Compound; System; Method; Remark; Result
gaseous ZrPh(OMe)3; name: trimethoxo(phenyl)zirconium; G0W0@ωB97X-D3(BJ)//ωB97X-D3(BJ); not checked against measurements; "binding energy of occupied level 13 (counted from the highest, with levels of like energy grouped) 15.3 eV; binding energy of occupied level 14 (counted from the highest, with levels of like energy grouped) 15.4 eV; binding energy of occupied level 15 (counted from the highest, with levels of like energy grouped) 16.6 eV; binding energy of occupied level 16 (counted from the highest, with levels of like energy grouped) 18.6 eV; binding energy of occupied level 17 (counted from the highest, with levels of like energy grouped) 19.0 eV; binding energy of occupied level 18 (counted from the highest, with levels of like energy grouped) 21.8 eV"
gaseous SnCl(OH)2; name: chlorodihydroxotin; G0W0@ωB97X-D3(BJ)//ωB97X-D3(BJ); not checked against measurements; "binding energy of occupied level 13 (counted from the highest, with levels of like energy grouped) 24.8 eV; binding energy of occupied level 14 (counted from the highest, with levels of like energy grouped) 30.5 eV; binding energy of occupied level 15 (counted from the highest, with levels of like energy grouped) 30.9 eV"
gaseous BCl2(O2CH); name: dichloro(formato)borane; G0W0@ωB97X-D3(BJ)//ωB97X-D3(BJ); not checked against measurements; "binding energy of occupied level 13 (counted from the highest, with levels of like energy grouped) 22.8 eV; binding energy of occupied level 14 (counted from the highest, with levels of like energy grouped) 25.9 eV; binding energy of occupied level 15 (counted from the highest, with levels of like energy grouped) 26.7 eV; binding energy of occupied level 16 (counted from the highest, with levels of like energy grouped) 32.6 eV; binding energy of occupied level 17 (counted from the highest, with levels of like energy grouped) 34.8 eV"
gaseous Nb(NtBu)F; name: (tert-butylimido)fluoroniobium; G0W0@ωB97X-D3(BJ)//ωB97X-D3(BJ); not checked against measurements; "binding energy of occupied level 13 (counted from the highest, with levels of like energy grouped) 14.5 eV; binding energy of occupied level 14 (counted from the highest, with levels of like energy grouped) 15.2 eV; binding energy of occupied level 15 (counted from the highest, with levels of like energy grouped) 15.4 eV; binding energy of occupied level 16 (counted from the highest, with levels of like energy grouped) 17.5 eV; binding energy of occupied level 17 (counted from the highest, with levels of like energy grouped) 22.3 eV; binding energy of occupied level 18 (counted from the highest, with levels of like energy grouped) 22.6 eV"
gaseous Ni(MeCp)(OH); name: hydroxo(methylcyclopentadienyl)nickel; G0W0@ωB97X-D3(BJ)//ωB97X-D3(BJ); not checked against measurements; "binding energy of occupied level 13 (counted from the highest, with levels of like energy grouped) 13.0 eV; binding energy of occupied level 14 (counted from the highest, with levels of like energy grouped) 13.0 eV; binding energy of occupied level 15 (counted from the highest, with levels of like energy grouped) 13.1 eV; binding energy of occupied level 16 (counted from the highest, with levels of like energy grouped) 13.5 eV; binding energy of occupied level 17 (counted from the highest, with levels of like energy grouped) 13.7 eV; binding energy of occupied level 18 (counted from the highest, with levels of like energy grouped) 13.9 eV"
gaseous RhCp2; name: bis(cyclopentadienyl)rhodium; G0W0@ωB97X-D3(BJ)//ωB97X-D3(BJ); not checked against measurements; "binding energy of occupied level 13 (counted from the highest, with levels of like energy grouped) 13.6 eV; binding energy of occupied level 14 (counted from the highest, with levels of like energy grouped) 13.7 eV; binding energy of occupied level 15 (counted from the highest, with levels of like energy grouped) 13.9 eV; binding energy of occupied level 16 (counted from the highest, with levels of like energy grouped) 17.4 eV; binding energy of occupied level 17 (counted from the highest, with levels of like energy grouped) 17.8 eV; binding energy of occupied level 18 (counted from the highest, with levels of like energy grouped) 22.3 eV"
gaseous Si(tBu)Cl3; name: (tert-butyl)trichlorosilane; G0W0@ωB97X-D3(BJ)//ωB97X-D3(BJ); -; binding energy of occupied level 13 (counted from the highest, with levels of like energy grouped) 19.2 eV
gaseous B(iPr)Cl2; name: dichloro(isopropyl)borane; G0W0@ωB97X-D3(BJ)//ωB97X-D3(BJ); -; binding energy of occupied level 13 (counted from the highest, with levels of like energy grouped) 20.0 eV
gaseous Ga(iPr)2; name: diisopropylgallium; G0W0@ωB97X-D3(BJ)//ωB97X-D3(BJ); not checked against measurements; "binding energy of occupied level 13 (counted from the highest, with levels of like energy grouped) 18.9 eV; binding energy of occupied level 14 (counted from the highest, with levels of like energy grouped) 22.2 eV; binding energy of occupied level 15 (counted from the highest, with levels of like energy grouped) 24.5 eV; binding energy of occupied level 16 (counted from the highest, with levels of like energy grouped) 24.8 eV; binding energy of occupied level 17 (counted from the highest, with levels of like energy grouped) 25.1 eV; binding energy of occupied level 18 (counted from the highest, with levels of like energy grouped) 25.2 eV"
gaseous Hf(iPr)(OMe)3; name: isopropyltrimethoxohafnium; G0W0@ωB97X-D3(BJ)//ωB97X-D3(BJ); not checked against measurements; "binding energy of occupied level 13 (counted from the highest, with levels of like energy grouped) 15.4 eV; binding energy of occupied level 14 (counted from the highest, with levels of like energy grouped) 15.7 eV; binding energy of occupied level 15 (counted from the highest, with levels of like energy grouped) 18.2 eV; binding energy of occupied level 16 (counted from the highest, with levels of like energy grouped) 21.8 eV; binding energy of occupied level 17 (counted from the highest, with levels of like energy grouped) 21.9 eV; binding energy of occupied level 18 (counted from the highest, with levels of like energy grouped) 23.9 eV"
gaseous Co(SiCl3); name: (trichlorosilyl)cobalt; G0W0@ωB97X-D3(BJ)//ωB97X-D3(BJ); not checked against measurements; "binding energy of occupied level 13 (counted from the highest, with levels of like energy grouped) 13.1 eV; binding energy of occupied level 14 (counted from the highest, with levels of like energy grouped) 13.1 eV; binding energy of occupied level 15 (counted from the highest, with levels of like energy grouped) 13.8 eV; binding energy of occupied level 16 (counted from the highest, with levels of like energy grouped) 16.8 eV; binding energy of occupied level 17 (counted from the highest, with levels of like energy grouped) 24.5 eV; binding energy of occupied level 18 (counted from the highest, with levels of like energy grouped) 25.5 eV"
gaseous MoCp(NO); name: (cyclopentadienyl)(nitrosyl)molybdenum; G0W0@ωB97X-D3(BJ)//ωB97X-D3(BJ); "not checked against measurements; a ground state's spin is unsure; spin-contaminated"; "binding energy of occupied level 13 (counted from the highest, with levels of like energy grouped) 15.2 eV; binding energy of occupied level 14 (counted from the highest, with levels of like energy grouped) 17.9 eV; binding energy of occupied level 15 (counted from the highest, with levels of like energy grouped) 18.4 eV; binding energy of occupied level 16 (counted from the highest, with levels of like energy grouped) 19.9 eV; binding energy of occupied level 17 (counted from the highest, with levels of like energy grouped) 20.4 eV; binding energy of occupied level 18 (counted from the highest, with levels of like energy grouped) 22.9 eV"
gaseous GeH2(thf); name: dihydrido(tetrahydrofuran)germanium; G0W0@ωB97X-D3(BJ)//ωB97X-D3(BJ); not checked against measurements; "binding energy of occupied level 13 (counted from the highest, with levels of like energy grouped) 20.4 eV; binding energy of occupied level 14 (counted from the highest, with levels of like energy grouped) 20.8 eV; binding energy of occupied level 15 (counted from the highest, with levels of like energy grouped) 24.6 eV; binding energy of occupied level 16 (counted from the highest, with levels of like energy grouped) 25.6 eV; binding energy of occupied level 17 (counted from the highest, with levels of like energy grouped) 33.0 eV"
gaseous Sn(OtBu); name: (tert-butoxo)tin; G0W0@ωB97X-D3(BJ)//ωB97X-D3(BJ); not checked against measurements; "binding energy of occupied level 13 (counted from the highest, with levels of like energy grouped) 16.0 eV; binding energy of occupied level 14 (counted from the highest, with levels of like energy grouped) 18.3 eV; binding energy of occupied level 15 (counted from the highest, with levels of like energy grouped) 22.4 eV; binding energy of occupied level 16 (counted from the highest, with levels of like energy grouped) 24.6 eV; binding energy of occupied level 17 (counted from the highest, with levels of like energy grouped) 29.7 eV"
gaseous MoH2Cl3; name: trichlorodihydridomolybdenum; G0W0@ωB97X-D3(BJ)//ωB97X-D3(BJ); not checked against measurements; binding energy of occupied level 13 (counted from the highest, with levels of like energy grouped) 25.4 eV
gaseous TiCpBr3; name: tribromo(cyclopentadienyl)titanium; G0W0@ωB97X-D3(BJ)//ωB97X-D3(BJ); not checked against measurements; "binding energy of occupied level 13 (counted from the highest, with levels of like energy grouped) 23.5 eV; binding energy of occupied level 14 (counted from the highest, with levels of like energy grouped) 23.6 eV; binding energy of occupied level 15 (counted from the highest, with levels of like energy grouped) 28.2 eV"